Simulation summary

electron-impact polar dissociation of CdS gas to S⁻ + Cd⁺ | PBE0-D3(BJ)//ωB97X-D3(BJ) (remark: not checked against measurements) | 0 K thermochemical threshold energy: 7.77 eV
the gas-phase dissociative electron attachment e⁻ + SiFCl3 → SiFCl2⁻ + Cl | PBE0-D3(BJ)//ωB97X-D3(BJ) (remark: not checked against measurements) | 0 K thermochemical threshold energy: 2.01 eV
the gas-phase dissociative ionization e⁻ + Zr(OMe)4(CO) → Zr(OMe)3(CO) + OCH3⁺ (rearranged) + 2 e⁻ | PBE0-D3(BJ)//ωB97X-D3(BJ) (remark: not checked against measurements) | 0 K thermochemical threshold energy: 11.38 eV
the gas-phase ion-pair formation e⁻ + BClBr → BBr⁺ + Cl⁻ + e⁻ | r²SCAN-D4//ωB97X-D3(BJ) (remark: not checked against measurements) | 0 K thermochemical threshold energy: 9.71 eV
the gas-phase dissociative ionization e⁻ + V(O)Me2 → VMe2 + O⁺ + 2 e⁻ | CCSD(T)//ωB97X-D3(BJ) (remark: not checked against measurements; some of this molecule's thresholds have a large triples correction) | 0 K thermochemical threshold energy: 20.37 eV
gas-phase dissociative electron attachment e⁻ + LaCl2(NMe2) → LaCl2 + NMe2⁻ | ωB97M-V//ωB97X-D3(BJ) (remark: not checked against measurements) | 0 K thermochemical threshold energy: 3.31 eV
the gas-phase ion-pair formation e⁻ + SiMe3(dmp) → SiMe2(dmp)⁺ + CH3⁻ + e⁻, dmp: 3-dimethylaminopropyl | PBE0-D3(BJ)//ωB97X-D3(BJ) (remark: not checked against measurements) | 0 K thermochemical threshold energy: 7.51 eV
gas-phase dissociative electron attachment e⁻ + ZrCl2(OiPr) → ZrCl2 + OiPr⁻ | PBE0-D3(BJ)//ωB97X-D3(BJ) (remark: not checked against measurements) | 0 K thermochemical threshold energy: 3.56 eV
gas-phase dissociative ionization e⁻ + Mo(O)Et → MoO⁺ + C2H5 + 2 e⁻ | B2GP-PLYP-D3(BJ)//ωB97X-D3(BJ) (remark: not checked against measurements; a ground state's spin is unsure) | 0 K thermochemical threshold energy: 10.13 eV
gas-phase DEA reaction SeO2F + e⁻ → SeO2 + F⁻ | r²SCAN-D4//ωB97X-D3(BJ) (remark: not checked against measurements) | 0 K thermochemical threshold energy: -1.22 eV
electron-impact ion-pair formation from gas-phase SbOF3 giving SbF3⁺ and O⁻ | r²SCAN-D4//ωB97X-D3(BJ) (remark: not checked against measurements) | 0 K thermochemical threshold energy: 12.32 eV
electron-impact ion-pair formation from gas-phase AuCl(PH3) giving Au(PH3)⁺ and Cl⁻ | CCSD(T)//ωB97X-D3(BJ) (remark: not checked against measurements) | 0 K thermochemical threshold energy: 7.45 eV